Within HSE06, V_O–H complex near the a-HfO2/a-Al2O3 interface (0.1 Å into the amorphous Al2O3 from interface 1) (remark: one site in one model; not checked against measurements) is found to have a binding energy (positive if bound) relative to a free H atom (charge +1 before and after) of 3.65 eV, a binding energy (positive if bound) relative to a free H atom (charge 0 before and after) of 2.04 eV and a binding energy (positive if bound) relative to a free H atom (Fermi level at the CBM of amorphous HfO2) of 3.17 eV.
An O atom (bonded to 2 Ga and 1 Zn; 3.33 Å from the defect) at an O vacancy holding one H (charge -1; as H on metal; the missing O was bonded to 4 Zn; nearest metals Zn at 1.8 Å, Zn at 1.8 Å, Zn at 2.0 Å, Zn at 2.2 Å and Ga at 3.1 Å) in amorphous Ga-Zn oxide (Ga:Zn = 1:2) was studied in HSE06 on r²SCAN geometries (remark: such values missed their lab check; a learned potential made the glass; it may ionize in a larger cell; metals trap two of the electrons, and in HSE06 such forms are almost never as stable as charge +1), where its quadrupole coupling C_Q of ¹⁷O equals 5.33 MHz.
Within r²SCAN+rVV10, Bi adatom at a close-packed Ag(100) step is found to have an energy at the step's foot relative to the terrace of -0.235 eV.
Within LC-ωPBE-D3(BJ)/SMD//B3LYP-D4, the aqueous oxidation of the Ga-P bond of Ga(OH)2(H2O)-PH2 (a cluster model of GaP) by Br2 (3 further explicit waters, etchant at 1 mol/L, multistep oxidation) (remark: this method missed its lab check; no saddle was found, so a constrained structure stands in for it; includes the metal's uptake of water; the metal may hold too few waters) is found to have a Gibbs energy of the second transition state relative to the separated reactants (Ga-P breaks, 25 °C) of -153.8 kJ/mol.
The V_Mo–H complex in tetragonal MoSi2 (No. 139) (H next to 1 Si) was studied in r²SCAN, where its Bader charge of H equals -0.64 e and its Bader volume of H equals 6.1 Å³.
Within rev-vdW-DF2, the reaction HCOOH* → HCOO* + H* on Mo(110) precovered with 5.3 I per nm² (1.12 nm² cell) (remark: this method missed its lab check on clean surfaces' barriers; the layer rearranges into a higher form than its reference, and a lower one may exist) is found to have an activation barrier from the adsorbed reactant of 0.30 eV, a reverse activation barrier from the separately adsorbed products of 1.43 eV and an energy of the transition state less that on the clean surface, both relative to the gas of 0.55 eV.
gaseous Mo(OH)4 was studied in ωB97M-V//ωB97X-D3(BJ), where its ground-state spin multiplicity equals 3.
Within r²SCAN ΔSCF on r²SCAN+rVV10 geometries, an N atom (bonded to 2 C and Ti) of intact adsorbed Ti(NMe2)4 on clean β-Si3N4(0001) surface (coverage 0.67 per nm²) (remark: not checked against measurements; the surface is metastable, as it has a lower form; at best metastable, as a reacted form is lower) is found to have an initial-state part of the N 1s shift (relative to N bonded to 2 C and Ti in gaseous Ti(NMe2)4) of 3.30 eV.